Within rMS-RPBEl, Ga₄AlN₄As (Imm2, No. 44) is found to have a density of electronic states g(E) within roughly 0.2 eV on either side of the Fermi level of 0.083 states/eV per atom.

ScTe (P63/mmc) (at 1.5 GPa) was studied in PET-OMat-S (machine-learned potential) (remark: without LO-TO splitting), where its highest Γ-point phonon frequency equals 222 cm^-1.

La3Ni2Au2 (C2/m) was studied in DFT (PBEsol), where its average distance from Ni to its 2 nearest neighbors equals 2.365 angstrom.

Within DFT-LDA, L12 HfPt₃ (Pm3̄m, No. 221) is found to have a density of electronic states g(E) within roughly 0.2 eV on either side of the Fermi level of 0.079 states/eV per atom.